(110) monoclinic O₅PdSe₂ surface (C2/c, no. 15), outermost layer SeO, subsurface 2 O, from the bulk band edges; r²SCAN+rVV10; valence band maximum below the vacuum level 5.23 eV
chalcopyrite copper aluminum disulfide (I-42d, no. 122), sulfur on the aluminum site; HSE06; ε(2-/3-) − Ev 2.37 eV; Ec − ε(2-/3-) 0.79 eV
orthorhombic Cu₃PS₂Se₂ (Pmn2₁, no. 31), selenium on the sulfur site, under the most favorable growth conditions for the defect; r²SCAN with HSE06 band edges; midgap formation energy 0.01 eV
trigonal Br₄Cl₃Cr₃S (P3m1, no. 156); r²SCAN+U+rVV10; geometric thickness of one layer (without vdW radii) 2.84 Å; strain ε of the layer when freed from the bulk 0.0 %; layer-to-layer distance in the crystal 5.90 Å; minimum interatomic separation between neighbouring layers 3.64 Å